## C20H14N4 (space group P-1, no. 2), P = 3 GPa
r2SCAN+D3(BJ)-ATM results
mean electron mass: 1.68 electron masses

## Sr2PdCd (space group P4/mmm)
PET-MAD-S 1.6 (machine-learned potential) results
shear modulus (Hill average): 16.62 GPa
Young's modulus (Hill average): 43.28 GPa
elastic constant C11: 59.91 GPa
elastic constant C12: 25.16 GPa
elastic constant C13: 27.31 GPa
elastic constant C33: 49.82 GPa

## ordered PbS0.25Se0.25Te0.5 (space group Imma, no. 74), Imma configuration, 62% heteroatomic pairs
r2SCAN results
computed band gap: 0.35 eV

## Ag2 Cl6 Ti1 (space group R-3, no. 148), keeping the Ag2ZrCl6 lattice
HSE06+D3(BJ) results
computed band gap: 2.87 eV